RPBE//r2SCAN+rVV10 gives the reaction Ga(CH3)3(g) + H* → Ga(CH3)2* + CH4(g) (exchange with a surface group; the molecule's C atom bonds to the surface group's H atom, and the rest of the molecule stays on the surface) at a surface In atom on H-covered InN(0001) (H on three top atoms in four, 1.30 nm² cell) (remark: not checked against measurements) an E_ads before reaction (negative = bound) of 0.00 eV, a ΔE_rxn from the separated reactants to the separated products of -0.92 eV, a reaction energy excluding product desorption (separated reactants to adsorbed products) of -0.82 eV and a product desorption energy of -0.09 eV.
r2SCAN with semicore states predicts that an O atom (bonded to 3 Ga at 1.89 to 1.91 Å) in non-crystalline In-Ga oxide of metal composition In:Ga = 1:5 (sample 3, generated by quenching, no defect introduced) (remark: such values missed their lab check; a learned potential made the glass) has a ¹⁷O NMR quadrupolar coupling parameter C_Q of 5.09 MHz.
r2SCAN on r2SCAN+rVV10 geometries gives intact adsorbed H2O2 on bare (-111) surface of monoclinic ZrO₂ (at a coverage of 0.75/nm²) (remark: at best metastable, as a reacted form is lower) a vacuum level with the adsorbate relative to that of the adsorbate-free surface of 0.28 eV.
r2SCAN on HSE06 geometries gives Hf-site Ti next to Hf-site Zr in ferroelectric orthorhombic hafnium oxide (charge -2, spin 1, about C1 symmetry, nucleus: O with 1 Zr at 2.03 Å, 1 Hf at 2.04 Å and 1 Ti at 2.15 Å, 2.15 Å from the atom with the most spin) (remark: the electron may be partly the host's own; the sign means little, as η is near 1) a CQ(¹⁷O) of 1.07 MHz.